Computed values

Formula	System	Method	Remark	Intensity-weighted harmonic frequency ΣI_iω_i/ΣI_i [cm⁻¹]	Vibrational wavenumber in the harmonic approximation with hydrogen exchanged for deuterium [cm⁻¹]
hydroxylated α-cristobalite SiO2(101) (single silanols, 4.9 OH/nm²)	band of the antisymmetric deformation of CH3 bonded to O (6 modes per cell) at the reacting site after the step Hf-O-H* + Ti(OMe)4 → Hf-O-Ti(OMe)3* + MeOH (earlier: HfCl4 binds at O-H and loses Cl as HCl, then H2O replaces the grafted group's Cl with OH, releasing HCl (three times)), slab model with a cell area of 1.6 nm²	r²SCAN+rVV10	such values missed their lab check in r2SCAN+rVV10; the product may have lower forms	1479	1066